Within r2SCAN, the (11$\bar{2}$0) BeMoN$_2$ surface (R3m) is found to have an IP of 4.11 eV. Within r2SCAN, the (1 0 1) AlAuCd$_2$S$_4$ surface (I$\bar{4}$2m) is found to have an IP of 5.96 eV. Within r2SCAN+rVV10, the (1 1 0) AlN$_3$SiZn surface (I$\bar{4}$2d) is found to have an IP of 5.88 eV. Within r2SCAN+rVV10, the (10$\bar{1}$1) Ag$_3$LuS$_6$Sb$_2$ surface (R$\bar{3}$) is found to have an IP of 5.56 eV. Experiment gives AgCl (Fm-3m) an ionisation energy of 6 eV (photoemission threshold). Within r2SCAN+rVV10, the (1 0 0) zinc-blende silver chloride surface is found to have an IP of 6.37 eV. the (1 1 0) bismuth niobate surface (C2/c) was studied in r2SCAN, where its IP equals 6.11 eV. the (1 1 2) Cl$_4$GaNd surface (I4$_1$/amd) was studied in r2SCAN+rVV10 (remark: 4f levels left out), where its IP equals 6.70 eV. The (110) surface of CaNiGe2O6 (C2/c) was studied in r2SCAN+U, where its IP equals 7.13 eV.